DFT results

Q: What does optB88-vdW//r2SCAN+rVV10 give for the reaction Hf(MeCp)2Me2 → Hf(MeCp)2Me* + Me* (Hf(MeCp)2Me2 = dimethylbis(methylcyclopentadienyl)hafnium) on amorphous Al2O3 with 7.2 OH per nm² (2.22 nm² cell) (remark: r2SCAN+rVV10 missed its lab check on barriers; a lower path may exist; one patch of a glass that a learned potential made; the slab has a lower form)?
A: The saddle-point energy relative to the isolated reactants is -0.13 eV.

Q: What does optB88-vdW//r2SCAN+rVV10 give for the reaction O-H* + Hf(NMe2)4 → O-Hf(NMe2)3* + HNMe2 (Hf(NMe2)4 = tetrakis(dimethylamido)hafnium) at a full inhibitor layer of hexamethyldisilazane (bound by SiMe3(NHSiMe3) + H* → SiC3H9* + SiC3H11N; 2.5 per nm²), less one molecule per cell, on amorphous HfO2 surface with an OH density of 6.7 nm⁻² (1.19 nm² cell) (remark: not checked against measurements; from a constrained structure, not a true saddle; one patch of a glass that a learned potential made; the top may be a constrained point on the way into the layer)?
A: The saddle-point energy relative to the isolated reactants is -1.07 eV and the inhibitor-induced shift in transition-state energy (inhibited minus uninhibited surface, each at its best site) is 0.95 eV.

Task: estimate the optB88-vdW//r2SCAN+rVV10 result for the reaction [C5H14NSi]* + HfCp(OMe)3 → OMe* + [C5H14NSi]Hf(C5H5)(OMe)2* (HfCp(OMe)3 = (cyclopentadienyl)trimethoxohafnium) at a full inhibitor layer of (dimethylamino)trimethylsilane (bound by SiMe3(NMe2) → SiC5H14N* + ½ H2; 2.0 per nm²) on clean (110) surface of tungsten (1.48 nm² cell) (remark: not checked against measurements).
Answer: saddle-point energy relative to the isolated reactants 1.64 eV, ETS − EIS, with the adsorbed state as initial state (IS) 2.55 eV and ΔEr for forming the adsorbed products from the non-interacting reactants 0.48 eV

Q: What does ωB97M-V//r2SCAN+rVV10 give for the reaction O-H* + HfCl4 → O-HfCl3* + HCl at a full inhibitor layer of pivalic acid (bound by tBuCOOH + OH* → C5H9O2* + H2O; 2.8 per nm²) on amorphous SiO2 with 4.1 OH per nm² (1.45 nm² cell) (remark: not checked against measurements; one patch of a glass that a learned potential made; the slab has a lower form)?
A: The saddle-point energy relative to the isolated reactants is -0.60 eV, the ETS − EIS, with the adsorbed state as initial state (IS) is 0.74 eV, the inhibitor-induced shift in transition-state energy (inhibited minus uninhibited surface, each at its best site) is 0.11 eV, the ΔEr for forming the adsorbed products from the non-interacting reactants is -0.82 eV and the ΔEr for non-interacting reactants going to non-interacting products is -0.91 eV.

Task: estimate the rev-vdW-DF2//r2SCAN+rVV10 result for the reaction [C6H5N]H* + Hf(NO3)4 → [C6H5N]Hf(NO3)3* + HNO3 at a full inhibitor layer of aniline (bound by aniline → C6H6N* + ½ H2; 5.4 per nm²) on bare Cu(111) (1.48 nm² cell) (remark: not checked against measurements; a lower path may exist; from a constrained structure, not a true saddle).
Answer: saddle-point energy relative to the isolated reactants 7.59 eV and ETS − EIS, with the adsorbed state as initial state (IS) 8.06 eV

Task: estimate the optB88-vdW//r2SCAN+rVV10 result for the reaction [C8H17O3P]H* + MoCl5 → [C8H17O3P]MoCl4* + HCl at a full inhibitor layer of octylphosphonic acid (bound by OctPO3H2 + NH2* → PC8H18O3* + NH3; 4.3 per nm²), less one molecule per cell, on amorphous Si3N4, surface groups: 4.3 NH2/nm² + 4.3 NH/nm² (1.16 nm² cell) (remark: not checked against measurements; an unconfirmed saddle; its edge-sharing tetrahedra may be unusually reactive; one patch of a glass that a learned potential made; the reference layer relaxed to a lower form; the slab has a lower form).
Answer: saddle-point energy relative to the isolated reactants 0.35 eV and ETS − EIS, with the adsorbed state as initial state (IS) 1.06 eV

Q: What does r2SCAN+rVV10 give for the reaction Si-N + NH3 → Si-NH2 + H-N of one molecule with one Si-N bond in a-SiCN:H with 39 at.% H (modeled as Si36N22C28H54) (at one 1.77 Å bond picked as typical, with the attacked Si bonded to 1 N and 3 C, and the leaving N to 3 Si at angles of 113° and 119° to the bond) (remark: barely checked against measurements; the glass is a bond-switching model; probably about 0.2 eV too low, to judge by coupled cluster on molecules)?
A: The relative TS energy ΔETS (w.r.t. the gas-phase reactant and guest-free glass) is 1.84 eV and the barrier to reaction from the molecule's energetically most favourable state beside the bond is 2.27 eV.

Task: estimate the rev-vdW-DF2 on r2SCAN+rVV10 geometries result for the reaction Si-O + NH3 → Si-NH2 + H-O of one molecule with one Si-O bond in Si4O5N2 (amorphous) (at one 1.61 Å bond picked as typical, with the attacked Si bonded to 3 O and 1 N, and the leaving O to 2 Si at an angle of 149° to the bond) (remark: barely checked against measurements; a learned potential made the glass; probably about 0.2 eV too low, to judge by coupled cluster on molecules).
Answer: relative TS energy ΔETS (w.r.t. the gas-phase reactant and guest-free glass) 2.69 eV and barrier to reaction from the molecule's energetically most favourable state beside the bond 2.29 eV